First-principles data

- α-aluminum oxide, $\mathrm{Pt_{i}}$, charge -1, spin 1/2, about C1 symmetry, nucleus: O with 3 Al at 1.78 to 1.89 Å and 1 Pt at 2.24 Å, 2.24 Å from the atom with the most spin: HSE06 (remark: this charge is never the stable one) net p-electron spin within the atom's projector augmented-wave sphere 0.085 electrons
- antiferrodistortive STO, $\mathrm{Co_{Ti}}$, charge +1, spin 1, about C1 symmetry, nucleus: O with 1 Co at 1.85 Å, 1 Ti at 2.14 Å and 4 Sr at 2.69 to 2.76 Å, 1.85 Å from the atom with the most spin: HSE06 (remark: a lower, rearranged state exists; some of the distortion may be the host's own) net p-electron spin within the atom's projector augmented-wave sphere -0.119 electrons
- low quartz (silicon dioxide), $\mathrm{Ga_{Si}}$–$\mathrm{Ge_{Si}}$ pair, charge +1, spin 1, about C1 symmetry, nucleus: O with 1 Si at 1.70 Å and 1 Ga at 1.90 Å, 2.84 Å from the atom with the most spin: HSE06 net p-electron spin within the atom's projector augmented-wave sphere 0.638 electrons
- monoclinic ZrO2 (P21/c), La on Zr's site next to La on Zr's site, charge -1, spin 1/2, about C1 symmetry, nucleus: O with 3 Zr at 2.05 to 2.18 Å, 2.84 Å from the atom with the most spin: HSE06 (remark: this charge is never the stable one) net p-electron spin within the atom's projector augmented-wave sphere 0.025 electrons
- cubic Y2O3 (Ia-3), F on O's site next to F on O's site, charge -1, spin 1/2, about C1 symmetry, nucleus: O with 4 Y at 2.22 to 2.29 Å, 4.06 Å from the atom with the most spin: HSE06 net p-electron spin within the atom's projector augmented-wave sphere 0.012 electrons
- MgO (Fm-3m), Ga on Mg's site next to a vacancy of Mg, charge 0, spin 1/2, about Cs symmetry, nucleus: O with 5 Mg at 2.00 to 2.06 Å, 3.05 Å from the atom with the most spin, mean of 2 alike: HSE06 (remark: HSE06, which gave the structure, may spread the hole too far) net p-electron spin within the atom's projector augmented-wave sphere 0.029 electrons
- monoclinic hafnia, $\mathrm{Lu_{Hf}}$–$\mathrm{V_{O}}$ pair, charge 0, spin 1/2, on the O site with 3 Hf at a mean 2.08 Å, about C1 symmetry, nucleus: O with 2 Hf at 2.02 to 2.04 Å and 1 Lu at 2.21 Å, 3.67 Å from the atom with the most spin: HSE06 net p-electron spin within the atom's projector augmented-wave sphere 0.010 electrons
- wurtzite aluminum nitride, $\mathrm{Ca_{Al}}$–$\mathrm{O_{N}}$ pair, charge +1, spin 1/2, about C1 symmetry, nucleus: N with 4 Al at 1.86 to 1.90 Å, 2.8 Å from the atom with the most spin: HSE06 net p-electron spin within the atom's projector augmented-wave sphere 0.046 electrons
- h-boron nitride (P6$_{3}$/mmc), $\mathrm{Mg_{B}}$–$\mathrm{Mg_{B}}$ pair, at the measured lattice, charge -1, spin 1/2, about C1 symmetry, nucleus: N with 1 B at 1.38 Å and 2 Mg at 1.92 to 2.00 Å, with the most spin: HSE06 (remark: this charge is never the stable one) net p-electron spin within the atom's projector augmented-wave sphere 0.541 electrons
- A-lanthana, $\mathrm{Fe_{La}}$, charge +1, spin 3, about Cs symmetry, nucleus: O with 1 Fe at 1.92 Å and 3 La at 2.37 Å, 1.92 Å from the atom with the most spin: HSE06 net p-electron spin within the atom's projector augmented-wave sphere 0.155 electrons
- hafnium orthosilicate (I4$_{1}$/amd), $\mathrm{Al_{Si}}$–$\mathrm{Al_{Si}}$ pair, charge -1, spin 1/2, about Cs symmetry, nucleus: O with 1 Si at 1.63 Å and 2 Hf at 2.11 to 2.30 Å, 2.79 Å from the atom with the most spin, mean of 2 alike: HSE06 (remark: this charge is never the stable one) net p-electron spin within the atom's projector augmented-wave sphere 0.025 electrons
- hexagonal gallium(III) nitride, $\mathrm{Be_{Ga}}$–$\mathrm{In_{Ga}}$ pair, charge 0, spin 1/2, about C1 symmetry, nucleus: N with 4 Ga at 1.95 to 1.96 Å, 2.98 Å from the atom with the most spin: HSE06 net p-electron spin within the atom's projector augmented-wave sphere 0.033 electrons
- HfZrO4 (Pc), N on O's site next to W on Hf's site, polar orthorhombic phase, Hf and Zr in alternate (001) planes, charge -1, spin 1, on the O site with 2 Hf and 2 Zr at a mean 2.19 Å, about C1 symmetry, nucleus: O with 1 W at 2.06 Å, 1 Hf at 2.13 Å and 1 Zr at 2.14 Å, 2.06 Å from the atom with the most spin: HSE06 net p-electron spin within the atom's projector augmented-wave sphere 0.012 electrons
- beta-silicon nitride, $\mathrm{Hf_{Si}}$–$\mathrm{O_{i}}$ pair, charge -1, spin 1/2, about C1 symmetry, nucleus: O with 1 Si at 1.79 Å, 1 Hf at 2.04 Å and 1 N at 2.06 Å, part of the defect and with the most spin: HSE06 (remark: this charge is never the stable one) net p-electron spin within the atom's projector augmented-wave sphere 0.420 electrons
- rutile TiO2 (P42/mnm), Al on Ti's site next to F on O's site, charge -1, spin 1/2, about C1 symmetry, nucleus: O with 3 Ti at 1.88 to 2.03 Å, 2.03 Å from the atom with the most spin, mean of 2 alike: HSE06 net p-electron spin within the atom's projector augmented-wave sphere -0.008 electrons
- β-gallium(III) oxide, $\mathrm{Ca_{Ga}}$–$\mathrm{Zr_{Ga}}$ pair, charge +1, spin 1/2, on the Ga site with 6 O at a mean 2.00 Å and the Ga site with 6 O at a mean 2.00 Å, about C1 symmetry, nucleus: O with 3 Ga at 1.84 to 1.97 Å, 2.77 Å from the atom with the most spin: HSE06 net p-electron spin within the atom's projector augmented-wave sphere 0.059 electrons
- zirconium orthosilicate (I4$_{1}$/amd), $\mathrm{Al_{Si}}$–$\mathrm{N_{O}}$ pair, charge +3, spin 1/2, about C1 symmetry, nucleus: O with 1 Si at 1.63 Å and 2 Zr at 2.12 to 2.34 Å, 2.86 Å from the atom with the most spin: HSE06 net p-electron spin within the atom's projector augmented-wave sphere 0.007 electrons
- bixbyite indium(III) oxide (Ia-3), $\mathrm{Os_{In}}$, charge +2, spin 3/2, on the In site with 6 O at a mean 2.18 Å, about S6 symmetry, nucleus: O with 1 Os at 1.97 Å and 3 In at 2.24 to 2.33 Å, 1.97 Å from the atom with the most spin, mean of 6 alike: HSE06 net p-electron spin within the atom's projector augmented-wave sphere 0.059 electrons
- α-quartz germania (P3$_{1}$21), $\mathrm{F_{O}}$–$\mathrm{H_{i}}$ pair, charge +1, spin 1/2, about C1 symmetry, nucleus: O with 2 Ge at 1.74 to 1.76 Å, 3.24 Å from the atom with the most spin: HSE06 (remark: this charge is never the stable one) net p-electron spin within the atom's projector augmented-wave sphere 0.009 electrons